At the r2SCAN meta-GGA level, alpha-HgCrO4 shows an effective electron mass at 10° to the a direction of 1.3 mₑ, an electron effective mass me* along the b direction of 5.7 mₑ and an electron effective mass in a direction tilted 10 degrees from the perpendicular to the ab plane of 14 mₑ.
According to r²SCAN+rVV10, NdBr3 (space group Cmcm) has an electron effective mass along a of 0.90 mₑ, an electron effective mass me* along the b direction of 1.1 mₑ and a c-axis electron effective mass of 1.3 mₑ.
According to r²SCAN+rVV10, C18H17BrO2S (space group P-1) has an electron effective mass me* (17° off the b-axis) of 7.5 mₑ, an electron effective mass along a direction 30° from [10−1] of 15 mₑ and an electron effective mass along a direction 15° from [1−11] of 21 mₑ.
According to r2SCAN meta-GGA, Na2SiS3 (space group No. 14) has an electron effective mass in a direction tilted 7 degrees from the perpendicular to the ab plane of 0.71 mₑ, an effective electron mass at 7° to the a direction of 1.8 mₑ and an electron effective mass me* along the b direction of 2.9 mₑ.
At the r²SCAN+U level, Li2Ni2PdO6 (space group C2/m) shows an electron effective mass along [101] of 1.2 mₑ, an electron effective mass me* along the b direction of 1.7 mₑ and an electron effective mass along a direction 2° from [10−1] of 11 mₑ.
According to r²SCAN+rVV10, Rb2SeI2Cl4 (space group No. 87) has an in-plane (ab) electron effective mass of 0.72 mₑ and a c-axis electron effective mass of 0.19 mₑ.
According to r²SCAN+U+rVV10, CaPbVCl6 (space group No. 163) has an in-plane (ab) electron effective mass of 1.6 mₑ and a c-axis electron effective mass of 0.97 mₑ.
According to r²SCAN+rVV10, Tl4ThSe4 (space group No. 12) has an electron effective mass me* along the b direction of 0.51 mₑ, an electron effective mass along a direction 7° from [10−1] of 0.87 mₑ and an electron effective mass along a direction 11° from [101] of 1.9 mₑ.
According to r2SCAN meta-GGA, alpha′-AlH3 has an electron effective mass along a of 0.45 mₑ, an electron effective mass me* along the b direction of 0.48 mₑ and a c-axis electron effective mass of 1.2 mₑ.
According to r²SCAN+rVV10, PdIBr (space group P21/c) has an electron effective mass along a direction 7° from [101] of 0.48 mₑ, an electron effective mass me* along the b direction of 0.67 mₑ and an electron effective mass along a direction 9° from [10−1] of 2.4 mₑ.
At the r2SCAN meta-GGA level, LiBi(CO3)2 (space group No. 148) shows an in-plane (ab) electron effective mass of 1.1 mₑ and a c-axis electron effective mass of 6.2 mₑ.
At the r²SCAN+rVV10 level, KScSn2Br8 (space group No. 10) shows an electron effective mass along a direction 5° from [101] of 0.61 mₑ, an electron effective mass along a direction 2° from [10−1] of 1.0 mₑ and an electron effective mass me* along the b direction of 3.0 mₑ.
At the r2SCAN meta-GGA level, SrCu2S2 (space group I4/mmm) shows an in-plane (ab) electron effective mass of 0.28 mₑ and a c-axis electron effective mass of 2.7 mₑ.
According to r²SCAN+rVV10, RbBaCl3 (space group No. 161) has an in-plane (ab) electron effective mass of 0.50 mₑ and a c-axis electron effective mass of 0.48 mₑ.
At the r²SCAN+U level, La2Co2O5 (space group Pnma) shows an electron effective mass along a of 0.94 mₑ, a c-axis electron effective mass of 0.97 mₑ and an electron effective mass me* along the b direction of 1.1 mₑ.
According to r²SCAN+U+rVV10, KMnAsCl6 (space group No. 149) has an in-plane (ab) electron effective mass of 1.9 mₑ and a c-axis electron effective mass of 1.3 mₑ.
According to r²SCAN+rVV10, Sr(ClO4)2·4H2O (space group No. 2) has an electron effective mass along a direction 7° from [001] of 0.53 mₑ, an electron effective mass along a direction 5° from [1−10] of 0.58 mₑ and an electron effective mass along a direction 13° from [110] of 0.61 mₑ.
According to r2SCAN meta-GGA, Li3Ir2H9 (space group No. 194) has an in-plane (ab) electron effective mass of 1.0 mₑ and a c-axis electron effective mass of 0.67 mₑ.
At the r2SCAN meta-GGA level, LaZnPO (space group No. 129) shows an in-plane (ab) electron effective mass of 0.20 mₑ and a c-axis electron effective mass of 1.2 mₑ.
At the r²SCAN+rVV10 level, smirnite (Bi2O2(TeO3)) shows a c-axis electron effective mass of 0.53 mₑ, an electron effective mass me* along the b direction of 0.75 mₑ and an electron effective mass along a of 2.6 mₑ.
At the r²SCAN+U level, NaFe3(PO4)3 (space group No. 15) shows an electron effective mass me* along the b direction of 9.2 mₑ and a c-axis electron effective mass of 33 mₑ.
According to r2SCAN meta-GGA, ScTaIr2Sb2 (space group No. 31) has a c-axis electron effective mass of 0.46 mₑ, an electron effective mass along a of 0.71 mₑ and an electron effective mass me* along the b direction of 0.97 mₑ.
At the r2SCAN meta-GGA level, K2BaOsO4 (space group No. 119) shows an in-plane (ab) electron effective mass of 1.1 mₑ and a c-axis electron effective mass of 2.1 mₑ.
At the r²SCAN+rVV10 level, C9H19NO7 (space group No. 1) shows an electron eff. mass (11° off the (100) normal) of 6.7 mₑ and an electron effective mass me* along the b direction of 21 mₑ.
According to r²SCAN+U, MnSe3O9 (space group No. 9) has a c-axis electron effective mass of 2.3 mₑ and an electron effective mass perpendicular to the bc plane of 47 mₑ.
At the r2SCAN meta-GGA level, CaSiN2 (space group No. 122) shows an in-plane (ab) electron effective mass of 1.8 mₑ and a c-axis electron effective mass of 1.6 mₑ.
According to r²SCAN+rVV10, CsBa2US5 (space group Immm) has an electron effective mass along a of 3.5 mₑ, a c-axis electron effective mass of 4.0 mₑ and an electron effective mass me* along the b direction of 6.4 mₑ.
At the r²SCAN+rVV10 level, C12H9ClN2O2Ru (space group No. 2) shows an electron effective mass along a direction 10° from [110] of 3.0 mₑ and an electron effective mass along a direction 4° from [1−10] of 6.6 mₑ.
According to r²SCAN+U+rVV10, RbLiMoCl6 (space group No. 5) has an electron effective mass along a direction 7° from [101] of 12 mₑ.
At the r²SCAN+U level, Ba2AlMoO6 (space group I4/mmm) shows an in-plane (ab) electron effective mass of 1.7 mₑ and a c-axis electron effective mass of 0.93 mₑ.
According to r2SCAN meta-GGA, A-type Tm2SiO5 has an electron effective mass in a direction tilted 13 degrees from the perpendicular to the ab plane of 0.47 mₑ, an effective electron mass at 13° to the a direction of 0.55 mₑ and an electron effective mass me* along the b direction of 0.58 mₑ.
According to r²SCAN+rVV10, YPSe2S2 (space group P-1) has an electron effective mass along a direction 12° from [110] of 0.57 mₑ, an electron effective mass along a direction 18° from [1−1−1] of 0.83 mₑ and an electron effective mass along a direction 23° from [101] of 3.5 mₑ.